First-principles data

We ran r²SCAN on Au3Si2 (space group R-3c, rhombohedral) and found that its formation energy is 0.1 eV/atom.
We ran HSE06+D3 on PtAl2Te4 (space group I4/m, tetragonal) and found that its formation energy is -0.4 eV/atom.
We ran r²SCAN on RbPt2Cd3 (space group P6/mmm, hexagonal) and found that its formation energy is -0.3 eV/atom.
When Ac4OsCI2 (space group P-3m1) is calculated with r²SCAN, the formation energy is -0.7 eV/atom.
We ran r²SCAN on Ti3C2N (space group Immm) and found that its formation energy is -1.3 eV/atom.
When Ge3Se4 (space group R-3m, rhombohedral) is calculated with r²SCAN+D3, the formation energy is -0.2 eV/atom.
In experiments on TlF (Pbcm), the formation enthalpy is -325 kJ/mol (298 K). We ran rev-vdW-DF2 on orthorhombic TlF (space group Pbcm, orthorhombic) and found that its formation energy is -1.8 eV/atom.
When Mo2Si3 (space group I4/mmm, tetragonal) is calculated with PBEsol, the formation energy is -0.4 eV/atom.
We ran r²SCAN on ordered Mg0.75Cd0.25Se0.125S0.875 (space group P3m1, trigonal) and found that its formation energy is -1.4 eV/atom.
When Li2Y2MgHfZr3N8 (space group Cm, monoclinic) is calculated with r²SCAN, the formation energy is -1.7 eV/atom.
We ran PBEsol on CoNi4Zn2Si8 (space group I4/mmm, tetragonal) and found that its formation energy is -0.4 eV/atom.
When PbVO3 (space group P2_1/m, monoclinic) is calculated with r²SCAN+U, the formation energy is -2.1 eV/atom.